We ran r2SCAN on Mn6ZnGeN2 [P4/mmm] and found that its density is 6.54 g/cm³, its energy above competing phases is 0 meV/atom, its cohesive energy is 3.81 eV/atom and its states at Fermi level is 0.36 per eV per atom.
When Mn2Co4GaGe [R-3m] is calculated with r2SCAN, the density is 8.85 g/cm³, the energy above competing phases is -6 meV/atom, the cohesive energy is 4.27 eV/atom and the states at Fermi level is 0.44 per eV per atom.
We ran r2SCAN+rVV10 on monoclinic Mg2Nd5 [C2/c] and found that its density is 5.81 g/cm³, its energy above competing phases is 37 meV/atom and its states at Fermi level is 1.13 per eV per atom.
We ran r2SCAN+rVV10 on Nd4ZnTe3 [Cmmm] and found that its density is 6.91 g/cm³, its energy above competing phases is 20 meV/atom and its states at Fermi level is 0.38 per eV per atom.
When cubic Pd13Te3 [Fd-3m] is calculated with r2SCAN, the density is 11.22 g/cm³, the energy above competing phases is 9 meV/atom, the cohesive energy is 3.97 eV/atom and the states at Fermi level is 0.54 per eV per atom.
When MgSiO3 [P-1] is calculated with r2SCAN, the density is 3.07 g/cm³, the energy above competing phases is 42 meV/atom and the cohesive energy is 6.01 eV/atom. In experiments on MgSiO3 (phase not stated), the density is 3.19 g/cm³ (monoclinic).
We ran r2SCAN on Ca2MnIr3 [R-3m] and found that its density is 11.05 g/cm³, its energy above competing phases is -31 meV/atom, its cohesive energy is 5.29 eV/atom and its states at Fermi level is 0.75 per eV per atom.
When monoclinic MgP4 [P21/c] is calculated with r2SCAN, the density is 2.49 g/cm³, the energy above competing phases is -111 meV/atom and the cohesive energy is 3.45 eV/atom. As measured, it has a density of 2.56 g/cm³ (CdP4 type, powder, directly measured density).